## Si(100)-(2×1), with one H on each dimer atom, surface Si atom (bonded to H and 2 Si, and to Br of the adsorbate; level with the adsorbate-free surface's top heavy atom; one of 2 alike) beside reacted Br2 (split into 2 × Br (on Si)), coverage 0.85 per nm²
r2SCAN on r2SCAN+rVV10 geometries results
remark: other products may be lower
Bader charge on Si in the ground state: 1.05 e
net Bader charge of the core-ionized silicon atom, core-hole charge included: -0.03 e
initial-state Si 2p3/2 CLS range over like atoms (max − min): 0.13 eV

## alpha-quartz silica in P3₂21, F-for-O substitution (F_O), charge -1, atom: Si with 3 O at 1.67 to 1.74 Å, 1 F at 1.72 Å and 1 Si at 2.41 Å, 1.2 Å from the defect
r2SCAN results
ground-state Bader charge of Si: 2.87 e
Bader charge difference Δq of Si (defective minus pristine crystal): -0.36 e